Formula	Symmetry	System	Method	Remark	Surface formation energy [J/m^2]
In5AlN6	P31m, #157	(10-10) facet, 5.2 Å film	PW91	doubtful: it includes the strain energy of another functional's geometry	1.5
ordered Mg0.25Cd0.5Zn0.25Te	Cm, #8	(010) facet, 4.6 Å film	PET-OMat-S (machine-learned potential)	-	0.2
Y2CH2	P-3m1, #164	(11-20) facet, 3.6 Å film	PBE	doubtful: it includes the strain energy of another functional's geometry	1.2
FePdNi	Imm2, #44	(010) facet, 7.0 Å film	PBEsol	-	2.4
AgSe	F-43m, #216	(110) facet, 10.3 Å film	CHGNet 0.3.0 (machine-learned potential)	-	0.1
CoPd	Pmmn	(100) surface, 7.9 Å film	PET-OMat-S (machine-learned potential)	-	1.8
GaAlBAs3	P3m1, #156	(11-20) facet, 7.7 Å film	PET-OMat-S (machine-learned potential)	-	0.5
chalcopyrite AgGaS2	I-42d	(110) surface, 10.0 Å film	PBEsol	-	0.4
Ir3CuCo2Al6	P-3m1, #164	(10-10) facet, 3.6 Å film	PBE	-	2.1
CsCl-type MgPd	-	(110) facet, 11.3 Å film	LDA (VWN)	doubtful: it includes the strain energy of another functional's geometry	1.4
zinc-blende BP	F-43m	(110) surface, 11.3 Å film	LDA	doubtful: it includes the strain energy of another functional's geometry	2.3
ordered In0.5Al0.5Sb	R3m, #160	(11-20) facet, 11.1 Å film	LDA	-	0.6
Si2GeN4	P21/m, #11	(010) facet, 4.4 Å film	PBE+D3(BJ)	doubtful: it includes the strain energy of another functional's geometry	2.8
antifluorite Na2Se	Fm-3m	(110) surface, 9.7 Å film	PET-OMat-S (machine-learned potential)	-	0.3
rock-salt YSb	Fm-3m	(001) surface, 12.4 Å film	revPBE	doubtful: it includes the strain energy of another functional's geometry	0.5
LiAg2	P2/m, #10	(001) facet, 13.5 Å film	PET-OMat-S (machine-learned potential)	-	0.7